| Compound | Symmetry | Method | ΔHf [eV/atom] | experiment |
|---|---|---|---|---|
| Sc2Ru5B4 | Pbam | DFT (r2SCAN) | -0.68 | - |
| Tl2CdSnTe4 | I-42m | HSEsol | -0.36 | - |
| Ga2P3O9F3 | P1 | DFT-PBE | -2.22 | - |
| ferroelectric Sn2P2S6 | - | DFT (LDA) | -0.36 | - |
| BeF2 | C2/c | DFT (r2SCAN) | -3.50 | BeF2 (phase not stated): formation enthalpy = -1051.9 kJ/mol (298 K) |
| skutterudite CoAs3 | Im-3 | r2SCAN+rVV10 | -0.30 | - |
| Cs3MnO2(SeO3) | P-1 | r2SCAN+U | -1.63 | - |
| Zr2Pt3Zn | R-3m | DFT (r2SCAN) | -0.86 | - |